DFT results

* AlCaSn [Pnma, No. 62]: r²SCAN interband ε2 (0.5 eV) 36, interband ε2 (0.75 eV) 30, interband ε2 (1 eV) 26, interband ε2 (1.25 eV) 28, interband ε2 (1.5 eV) 29, interband ε2 (2 eV) 20
* BaRbS4V [P2_1/m, No. 11]: r2SCAN+rVV10 nearest neighbours (V–S) 2.13 Å, nearest neighbours (Ba–S) 3.13 Å, nearest neighbours (Rb–S) 3.41 Å
* Hf2NiZn3 [Pmm2, No. 25]: r²SCAN bulk modulus 127 GPa
* BaIn2Pd [Cmcm, No. 63]: r²SCAN energy of formation -0.69 eV per atom
* Cu4MnTiZn2 [P4/mmm, No. 123]: r²SCAN states at the Fermi level per eV per atom of its element (Ti 3d) 1.82, states at the Fermi level per eV per atom of its element (Mn 3d) 0.48, states at the Fermi level per eV per atom of its element (Cu 3d) 0.13, states at the Fermi level per eV per atom of its element (Zn 3d) 0.011
* CsCaZrF7 [Cmcm]: r²SCAN quadrupole coupling size (Ca) 2.28 MHz, highest NQR line (Ca) 0.483 MHz, field gradient Vzz (Zr) 2.47 ×10²¹ V/m², field gradient's asymmetry (Zr) 0.21, quadrupole coupling size (Zr) 10.5 MHz, highest NQR line (Zr) 3.12 MHz
* BaS3Si [C2/c, No. 15]: r2SCAN+rVV10 volume 29.2 Å³ per atom
* Li2Mo4O13 [P-1, No. 2]: r²SCAN electrons per atom (filled shells, Mo 4d) 3.4, band centre from the valence band top (filled shells, Mo 4d) -4.14 eV, electrons per atom (filled shells, O 2p) 4.7, band centre from the valence band top (filled shells, O 2p) -2.55 eV